DFT results

Crystal	Space group	Method	Result
CaCu₂SnS₄	I-42m, tetragonal	r²SCAN	maximum e_33 over all directions 0.43 C m⁻²; maximum longitudinal piezoelectric coefficient d_33* 11.1 pC/N; largest piezoelectric shear constant d 20.8 pC/N; hydrostatic d coefficient magnitude 0.0 pC/N; maximum g_33 over all directions 118 mV m/N; maximum k_t² 2.3 %
SnGeVO₆	P4₂nm, tetragonal	r²SCAN+U and HSE06	maximum e_33 over all directions 0.14 C m⁻²; maximum longitudinal piezoelectric coefficient d_33* 0.5 pC/N; largest piezoelectric shear constant d 1.2 pC/N; hydrostatic d coefficient magnitude 0.0 pC/N; maximum g_33 over all directions 2.9 mV m/N; maximum k_t² 0.0 %
yttrium calcium oxyborate	Cm, monoclinic	r²SCAN	maximum e_33 over all directions 0.86 C m⁻²; maximum longitudinal piezoelectric coefficient d_33* 7.0 pC/N; largest piezoelectric shear constant d 12.5 pC/N; hydrostatic d coefficient magnitude 2.7 pC/N; maximum g_33 over all directions 68.0 mV m/N; maximum k_t² 4.0 %
Sr2FeScO5	Cmc21	r²SCAN+U and HSE06	maximum e_33 over all directions 0.55 C m⁻²; maximum longitudinal piezoelectric coefficient d_33* 5.6 pC/N; largest piezoelectric shear constant d 10.3 pC/N; hydrostatic d coefficient magnitude 0.5 pC/N; maximum g_33 over all directions 38.4 mV m/N; maximum k_t² 1.2 %
BaMo2O5(SeO3)2	Cmc21	r²SCAN	maximum e_33 over all directions 0.33 C m⁻²; maximum longitudinal piezoelectric coefficient d_33* 5.6 pC/N; largest piezoelectric shear constant d 10.7 pC/N; hydrostatic d coefficient magnitude 4.0 pC/N; maximum g_33 over all directions 60.0 mV m/N; maximum k_t² 1.6 %
Sr₂Ga₂SiO₇	P2₁, monoclinic	r²SCAN	maximum e_33 over all directions 0.14 C m⁻²; maximum longitudinal piezoelectric coefficient d_33* 1.6 pC/N; largest piezoelectric shear constant d 4.9 pC/N; hydrostatic d coefficient magnitude 0.5 pC/N; maximum g_33 over all directions 21.5 mV m/N; maximum k_t² 0.2 %
La2MnO2Se2	Cmc21	r²SCAN and HSE06	maximum e_33 over all directions 0.61 C m⁻²; maximum longitudinal piezoelectric coefficient d_33* 8.6 pC/N; largest piezoelectric shear constant d 10.7 pC/N; hydrostatic d coefficient magnitude 4.6 pC/N; maximum g_33 over all directions 55.7 mV m/N; maximum k_t² 2.5 %
MgHgTe₂	I-42d, tetragonal	r²SCAN+rVV10 and r²SCAN	maximum e_33 over all directions 0.12 C m⁻²; maximum longitudinal piezoelectric coefficient d_33* 3.1 pC/N; largest piezoelectric shear constant d 6.0 pC/N; hydrostatic d coefficient magnitude 0.0 pC/N; maximum g_33 over all directions 27.4 mV m/N; maximum k_t² 0.2 %
CdSnAsP	I212121	r²SCAN+rVV10 and r²SCAN	maximum e_33 over all directions 0.06 C m⁻²; maximum longitudinal piezoelectric coefficient d_33* 0.8 pC/N; largest piezoelectric shear constant d 2.1 pC/N; hydrostatic d coefficient magnitude 0.0 pC/N; maximum g_33 over all directions 6.0 mV m/N; maximum k_t² 0.0 %
defect chalcopyrite HgAl₂Se₄	-	r²SCAN	maximum e_33 over all directions 0.30 C m⁻²; maximum longitudinal piezoelectric coefficient d_33* 5.4 pC/N; largest piezoelectric shear constant d 9.9 pC/N; hydrostatic d coefficient magnitude 0.0 pC/N; maximum g_33 over all directions 53.9 mV m/N; maximum k_t² 1.2 %
BaB12H12	P31c	r²SCAN	maximum e_33 over all directions 0.07 C m⁻²; maximum longitudinal piezoelectric coefficient d_33* 4.5 pC/N; largest piezoelectric shear constant d 8.9 pC/N; hydrostatic d coefficient magnitude 0.1 pC/N; maximum g_33 over all directions 115 mV m/N; maximum k_t² 0.4 %
CALYO	I4mm, tetragonal	r²SCAN	maximum e_33 over all directions 1.12 C m⁻²; maximum longitudinal piezoelectric coefficient d_33* 5.0 pC/N; largest piezoelectric shear constant d 5.9 pC/N; hydrostatic d coefficient magnitude 0.7 pC/N; maximum g_33 over all directions 34.3 mV m/N; maximum k_t² 2.6 %
cadmium diarsenide	I4₁22, tetragonal	r²SCAN+rVV10 and r²SCAN	maximum e_33 over all directions 0.00 C m⁻²; maximum longitudinal piezoelectric coefficient d_33* 0.0 pC/N; largest piezoelectric shear constant d 5.8 pC/N; hydrostatic d coefficient magnitude 0.0 pC/N; maximum g_33 over all directions 0.0 mV m/N; maximum k_t² 0.0 %
stannite silver zinc tin sulfide	-	r²SCAN	maximum e_33 over all directions 0.27 C m⁻²; maximum longitudinal piezoelectric coefficient d_33* 5.5 pC/N; largest piezoelectric shear constant d 11.1 pC/N; hydrostatic d coefficient magnitude 0.0 pC/N; maximum g_33 over all directions 62.0 mV m/N; maximum k_t² 0.9 %
alpha-germanium telluride	-	r²SCAN+rVV10 and r²SCAN	maximum e_33 over all directions 2.75 C m⁻²; maximum longitudinal piezoelectric coefficient d_33* 78.8 pC/N; largest piezoelectric shear constant d 155 pC/N; hydrostatic d coefficient magnitude 30.6 pC/N; maximum g_33 over all directions 120 mV m/N; maximum k_t² 17.3 %
LaTiNbO₆	C2, monoclinic	r²SCAN	maximum e_33 over all directions 0.14 C m⁻²; maximum longitudinal piezoelectric coefficient d_33* 1.6 pC/N; largest piezoelectric shear constant d 4.6 pC/N; hydrostatic d coefficient magnitude 0.2 pC/N; maximum g_33 over all directions 7.4 mV m/N; maximum k_t² 0.1 %
zinc sulphide	P6₃mc, hexagonal	r²SCAN	maximum e_33 over all directions 0.16 C m⁻²; maximum longitudinal piezoelectric coefficient d_33* 1.6 pC/N; largest piezoelectric shear constant d 2.6 pC/N; hydrostatic d coefficient magnitude 0.1 pC/N; maximum g_33 over all directions 20.7 mV m/N; maximum k_t² 0.2 %
Al2AsP	I-42d	r²SCAN	maximum e_33 over all directions 0.04 C m⁻²; maximum longitudinal piezoelectric coefficient d_33* 0.3 pC/N; largest piezoelectric shear constant d 0.5 pC/N; hydrostatic d coefficient magnitude 0.0 pC/N; maximum g_33 over all directions 3.3 mV m/N; maximum k_t² 0.0 %
C5A3 (pentacalcium trialuminate)	-	r²SCAN	maximum e_33 over all directions 0.12 C m⁻²; maximum longitudinal piezoelectric coefficient d_33* 2.4 pC/N; largest piezoelectric shear constant d 6.7 pC/N; hydrostatic d coefficient magnitude 0.3 pC/N; maximum g_33 over all directions 29.3 mV m/N; maximum k_t² 0.1 %
SbSeS₅	P1, triclinic	r²SCAN+rVV10 and r²SCAN	maximum e_33 over all directions 0.38 C m⁻²; hydrostatic d coefficient magnitude 29.1 pC/N; maximum k_t² 7.7 %; peak electromechanical coupling k² of the shear thickness mode 6.2 %; maximum e_31,f 0.18 C m⁻²; (e_31,f²/ε)_max 0.46 GPa
La₃CdAlS₇	P6₃, hexagonal	r²SCAN	maximum e_33 over all directions 1.65 C m⁻²; maximum longitudinal piezoelectric coefficient d_33* 53.8 pC/N; largest piezoelectric shear constant d 56.1 pC/N; hydrostatic d coefficient magnitude 17.0 pC/N; maximum g_33 over all directions 190 mV m/N; maximum k_t² 18.5 %
KZnBe3F9	P-6c2	r²SCAN	maximum e_33 over all directions 0.06 C m⁻²; maximum longitudinal piezoelectric coefficient d_33* 1.2 pC/N; largest piezoelectric shear constant d 2.5 pC/N; hydrostatic d coefficient magnitude 0.0 pC/N; maximum g_33 over all directions 32.1 mV m/N; maximum k_t² 0.1 %
lithium pyrosilicate	P-42₁m, tetragonal	r²SCAN	maximum e_33 over all directions 0.00 C m⁻²; maximum longitudinal piezoelectric coefficient d_33* 0.0 pC/N; largest piezoelectric shear constant d 0.1 pC/N; hydrostatic d coefficient magnitude 0.0 pC/N; maximum g_33 over all directions 0.3 mV m/N; maximum k_t² 0.0 %
Sr₂ZnSb₂	Cmc2₁, orthorhombic	r²SCAN+rVV10 and r²SCAN	maximum e_33 over all directions 0.91 C m⁻²; maximum longitudinal piezoelectric coefficient d_33* 41.4 pC/N; largest piezoelectric shear constant d 52.0 pC/N; hydrostatic d coefficient magnitude 11.8 pC/N; maximum g_33 over all directions 205 mV m/N; maximum k_t² 11.7 %